{"compound": "YCoGe2", "space_group": "Cmcm, No. 63", "method": "PBEsol + Boltzmann transport", "remark": "the same calculation in r2SCAN missed its lab check", "electron-phonon resistivity at 295 K along [100] [μΩ·cm]": 17.8, "phonon-limited electrical resistivity along b at 295 K [μΩ·cm]": 59.9, "ρc(295 K), phonon-limited [μΩ·cm]": 14.2, "directionally averaged electron-phonon resistivity at 295 K [μΩ·cm]": 20.9}
{"compound": "LiIr3", "space_group": "Imm2", "method": "r2SCAN + Boltzmann transport", "remark": "this method missed its lab check", "electron-phonon resistivity at 295 K along [100] [μΩ·cm]": 9.06, "phonon-limited electrical resistivity along b at 295 K [μΩ·cm]": 22.8, "ρc(295 K), phonon-limited [μΩ·cm]": 16.9, "directionally averaged electron-phonon resistivity at 295 K [μΩ·cm]": 14.1}